compound, symmetry, case, theory, remark, result
the aqueous cleavage of the In-P bond of In(OH)2(H2O)-PH2 (a cluster model of InP) by OH⁻, -, "no further explicit waters, etchant at 1 mol/L, hydrolysis", ωB97M-V/C-PCM//B3LYP-D4, "this method missed its lab check; the metal has fewer neighbors than in many solids, so may react far more easily than its film; the metal may hold too few waters; with so few waters the barrier may be far off; ωB97M-V's barriers on metals are below measured ones", "Gibbs free energy of activation ΔG‡ at 25 °C for the greatest climb from the reactants or any previously reached minimum 110.6 kJ mol⁻¹; log10 k (Eyring, per bond, k in s⁻¹, 25 °C, 1 M etchant) -6.6"
amorphous indium gallium zinc oxide with an atomic ratio of In:Ga:Zn = 1:3:6, -, "O atom (bonded to 1 Ga and 2 Zn; 2.77 Å from the defect) at interstitial H (charge +1; as a hydroxyl; nearest metals Zn at 2.3 Å, Zn at 2.4 Å, Ga at 2.5 Å, Zn at 2.6 Å and Ga at 2.7 Å)", HSE06 on r2SCAN geometries, such values missed their lab check; a learned potential made the glass, ¹⁷O quadrupolar coupling constant C_Q 4.07 MHz
ferroelectric Pca2_1 Hf0.5Zr0.5O2(001) film sandwiched between Re(0001) electrodes under short-circuit conditions, -, "8 cation planes thick, ordered alloy, hcp Re strained to fit the film, abrupt single-domain model, polarization counted from cubic fluorite", TASK on r2SCAN+rVV10 geometries, not checked against measurements; the electrode is strained by up to 5.5%, out-of-plane E-field in the film (negative if depolarizing) 5.7 MV/cm
p(2×2)-O on Ru(0001) at a quarter monolayer in hcp hollows, -, "band of the antisymmetric Hf-N stretch of N bonded to two C and Hf (mixed with the skeletal bend at N bonded to two C and Hf; rock of CH3 bonded to N; one mode per cell) at the reacting site after the step Hf(NMe2)4 → Hf(NMe2)3* + NMe2*, 1.0 nm² cell", r2SCAN+rVV10, the product may have lower forms, average length of the bonds undergoing the stretching vibration 2.063 Å; Cartesian IFC between the bonded atoms in the bond direction 14.2 eV/Å²; band composition (share of the assigned motion) 30 %
"InP(110) slab, initially bare, with I surface coverage of 2.7 atoms per square nanometre", -, "removal of one surface atom as InI(g), 1.47 nm² cell", RPBE//r2SCAN+rVV10, "not checked against measurements; a rebuilt layer, which a real surface needn't reach; an upper bound", "energy of removal at the most favourable site found, using surface ligands where any are needed 1.43 eV"
wurtzite GaN, P63mc, "Cd on Ga's site next to In on Ga's site, charge 0, spin 1/2, about Cs symmetry, nucleus: Cd with 4 N at 2.14 to 2.25 Å, part of the defect, 2.25 Å from the atom with the most spin", PBEsol on HSE06 geometries, -, site spin magnetisation (Voronoi-cell integration) 0.040 electrons
amorphous Ga-Zn oxide (Ga:Zn = 1:1), -, "Zn atom (with a share of the trapped electrons; neighbours O at 1.95, 2.09 and 2.14 Å; H at 2.18 Å; nearest metal Ga at 2.47 Å; 2.08 Å from the defect) at an O vacancy holding one H (charge -1; as H on metal; the missing O was bonded to 2 Ga and 1 Zn; nearest metals Ga at 1.9 Å, Zn at 2.1 Å, Ga at 2.6 Å, Zn at 3.0 Å and Zn at 3.1 Å)", LAK on r2SCAN geometries, such values missed their lab check; a learned potential made the glass; metals trap two of the electrons, ⁶⁷Zn quadrupole coupling C_Q (eQV_zz/h) 39.8 MHz; asymmetry ηQ of the quadrupole coupling tensor 0.68
activated complex through which TaH(CH3)3Cl and SiH4 exchange ligands in the gas phase to form TaH2(CH3)3 and SiH3Cl, -, singlet path, ωB97X-D3(BJ), -, imaginary frequency ν‡ (absolute value) 163 cm-1; tantalum–silicon interatomic distance for the additional bond joining the reactants 3.20 Å; Ta-Si Mayer bond order (extra bond between the reactants) 0.22; q_Hirshfeld (first reactant fragment) 0.08 e
a-Ta2O5, -, "reaction Ta-O + HCl → Ta-Cl + H-O of one molecule with one Ta-O bond, at one 1.93 Å bond picked as typical, with the attacked Ta bonded to 5 O, and the leaving O to 2 Ta at an angle of 135° to the bond", PBE0-D3(BJ) on r2SCAN+rVV10 geometries, the same calculation in r2SCAN+rVV10 missed its lab check on reaction energies; a learned potential made the glass; other bonds change too; the search is unsure in glasses with a metal; the molecule falls apart with no barrier; the attacked bond doesn't fully break, "ΔrE relative to the infinitely separated molecule and glass, negative if exoergic 1.17 eV"
3C-SiC (F-43m) containing 3.0×10²¹ cm⁻³ of substitutional Mg_Si (6.25% of the Si sublattice), -, "periodic array of neutral dopants, at the undoped r2SCAN lattice, no spin-orbit coupling", HSE06 on r2SCAN geometries, not checked against measurements, computed intrinsic band gap of the host material 2.223 eV
the gas-phase dissociation Hf(SiH3)(NMe2)3 → Hf(NMe2)3 + SiH3, -, -, ωB97M-V//ωB97X-D3(BJ), not checked against measurements, BDE(0 K) 3.20 eV
GaAlSb2, P-4m2, "interstitial Ru, an ordered alloy", r2SCAN+rVV10, the spin is unsure; a lower state may be missing, "unpaired-electron count n_unp at a net charge of +2 0.0; unpaired-electron count n_unp at a net charge of +1 1; unpaired-electron count n_unp at a net charge of 0 2; m_loc(Ru), q = +1, PAW-sphere projection 0.87 μ_B; m_loc(Ru), q = 0, PAW-sphere projection 1.54 μ_B"
amorphous ternary oxide containing indium and zinc in a mole ratio of 1 to 2, -, "In atom (bonded to 4 O and 1 H; to 5 O without the defect; 1.91 Å from the defect) at an O vacancy holding one H (charge -1; as H on metal; the missing O was bonded to 2 In and 2 Zn; nearest metals Zn at 1.9 Å, In at 1.9 Å, Zn at 2.4 Å, In at 2.6 Å and Zn at 3.0 Å)", DFT-r2SCAN, "such values missed their lab check, which had only other elements; a learned potential made the glass; it may ionize in a larger cell; metals trap two of the electrons, and in HSE06 such forms are almost never as stable as charge +1; the sign means little, as η is near 1", ¹¹⁵In C_Q 148 MHz; asymmetry ηQ of the quadrupole coupling tensor 0.98
amorphous InGaZnO4 of low density (5.24 g/cm³), -, "O atom (neighbours Zn at 2.00 Å (which has 4 O), In at 2.04 Å (4 O), In at 2.08 Å (5 O)), defect-free, quenched sample 8, 1 eV broadening, energy scale calibrated to ZnO's measured peak", r2SCAN with a full core hole, not checked against measurements; a learned potential made the glass, absolute height of the 1st of 3 peaks in the oxygen K-edge absorption spectrum 0.86 Mb; cross section at the 2nd of 3 maxima in the O K-edge NEXAFS 0.80 Mb; maximum cross-section of the 3rd of 3 peaks in the O K-edge absorption spectrum 0.61 Mb
gaseous AlMe2(SiCl3), -, name: dimethyl(trichlorosilyl)aluminium, binary-encounter-Bethe (BEB) theory on G0W0 levels//ωB97X-D3(BJ), not checked against measurements, total electron impact ionisation cross-section at 70 eV 22.9 Å²; total electron impact ionisation cross-section at 100 eV 21.7 Å²; total electron impact ionisation cross-section at 200 eV 16.5 Å²; total electron impact ionisation cross-section at 500 eV 9.32 Å²; total electron impact ionisation cross-section at 1000 eV 5.56 Å²
alpha-quartz SiO2, -, "complex formed by Si-site Zr and Si-site C (ZrSi–CSi), charge -1, spin 1/2, about C1 symmetry, nucleus: Si with 4 O at 1.61 to 1.63 Å, 2.57 Å from the atom with the most spin", DD-PBE0 on HSE06 geometries, "a lower, rearranged state exists; the isotropic part lacks core polarization", A_iso(²⁹Si) -6.41 MHz; ²⁹Si anisotropic hyperfine parameter b (with A∥ = a + 2b) -1.33 MHz